Calculated properties

r2SCAN+rVV10 predicts that a surface O atom (bonded to 3 Ir, and to Zr of the adsorbate; 0.2 Å above the adsorbate-free surface's top heavy atom) beside intact adsorbed ZrCp(NMe2)3 on Ir(111), with a quarter layer of O in fcc hollows (2×2) (coverage 0.98 per nm²) has a smallest bond length d(O–Ir) of 2.12 Å, a max. O-Ir bond distance of 2.15 Å and an O–Zr(ads) bond length of 2.29 Å.